Simulation summary

formula	case	theory	remark	isotropic ¹⁷O hyperfine coupling [MHz]	principal ¹⁷O hyperfine value (smallest in size) [MHz]	principal ¹⁷O hyperfine value (middle in size) [MHz]	principal ¹⁷O hyperfine value (largest in size) [MHz]
amorphous phase of In-Ga-Zn-O with 1:2:1 cation stoichiometry	O atom (neighbours Ga at 1.82 Å (which has 3 O), Ga at 1.91 Å (5 O), Zn at 1.94 Å (4 O); 3.12 Å from the defect) at an O vacancy (charge +1; the missing O was bonded to 1 In, 1 Ga and 1 Zn; nearest metals Ga at 1.9 Å, Zn at 2.3 Å, In at 2.5 Å, Ga at 3.2 Å and Zn at 3.2 Å)	r²SCAN	not checked against measurements; a learned potential made the glass; this form is never the stable one in HSE06	-65.9	-57.7	-58.0	-82.1
amorphous Ga2O3	O atom (neighbours Ga at 1.82 Å (which has 4 O), Ga at 1.92 Å (5 O), Ga at 1.93 Å (6 O); 2.81 Å from the defect) at an O vacancy (charge +1; the missing O was bonded to 3 Ga; nearest metals Ga at 1.9 Å, Ga at 2.0 Å, Ga at 2.2 Å, Ga at 3.1 Å and Ga at 3.3 Å)	r²SCAN	not checked against measurements; a learned potential made the glass; this form is never the stable one in HSE06	-43.5	-34.3	-34.9	-61.4
amorphous phase of In-Ga-Zn-O with 1:3:6 cation stoichiometry	O atom (neighbours Ga at 1.87 Å (which has 3 O), Ga at 1.96 Å (5 O), Zn at 2.19 Å (4 O), In at 2.32 Å (6 O); 4.8 Å from the defect) at an O vacancy holding one H (charge 0; as H on metal; the missing O was bonded to 1 Ga and 3 Zn; nearest metals Ga at 1.8 Å, Zn at 1.9 Å, Zn at 2.2 Å, Zn at 2.7 Å and Zn at 3.3 Å)	r²SCAN	not checked against measurements; a learned potential made the glass; this form is never the stable one in HSE06	-42.8	-32.4	-32.5	-63.6
InGaZnO₄ in a low-density amorphous state at 5.24 g/cm³	O atom (neighbours Ga at 1.81 Å (which has 3 O), Ga at 1.86 Å (4 O), Zn at 2.13 Å (4 O); 3.41 Å from the defect) at an O vacancy (charge +1; the missing O was bonded to 2 Ga and 1 Zn; nearest metals Ga at 1.8 Å, Ga at 1.8 Å, Zn at 2.1 Å, Zn at 2.9 Å and Zn at 3.6 Å)	HSE06 on r²SCAN geometries	not checked against measurements; a learned potential made the glass; the structure isn't a minimum in HSE06; this form is never the stable one in HSE06	-31.3	-19.6	-20.1	-54.1